formula; system; functional; remark; reaction energy at infinite separation of reactants and products [eV]
SiO₂ on Si₀.₇₅Ge₀.₂₅(110) with the in-plane lattice parameter of the Si₀.₇₅Ge₀.₂₅ fixed to that of Si; Si dangling bond (backed by three Si, a centre of the Pb family) near the interface, 0.9 Å into the Si0.75Ge0.25 from interface 1, total charge 0, reaction: Si• + HF → Si-F + H; r2SCAN+rVV10; "one path at one site in one model; not checked against measurements"; 0.18